- SiO$_2$ (amorphous, 4.1 surface OH per nm²), Br atom (bonded to Hf; accepting an H bond from O; one of 4 alike) of intact adsorbed HfBr4, coverage 0.69 per nm²: HSE06 ΔSCF on r2SCAN+rVV10 geometries (remark: its lab check passed, but had no case like this; one small patch, and a learned potential made the glass; the surface is metastable, as it has a lower form) Br 3d5/2 binding energy (referenced to the vacuum level of the adsorbate-free surface, calibrated to one measured line) 74.46 eV
- low-density amorphous structure of InGaZnO$_4$ at 4.75 grams per cubic centimetre, O atom (bonded to 2 In and 1 Ga; 3.26 Å from the defect) at an O vacancy (charge +2; the missing O was bonded to 3 In and 1 Ga; nearest metals In at 2.4 Å, In at 2.6 Å, Ga at 2.7 Å, In at 3.0 Å and Zn at 3.6 Å): r2SCAN meta-GGA (remark: not checked against measurements; a learned potential made the glass; the structure isn't a minimum in HSE06; includes a lasting rearrangement of the glass; without the cell's charged background, about 0.2 eV higher per unit of positive charge; with the core hole its sign may differ) initial-state ΔBE(O 1s) vs. the O mean in the defect-free film 0.25 eV, O 1s BE shift (initial state only, same atom, defective minus pristine) 0.60 eV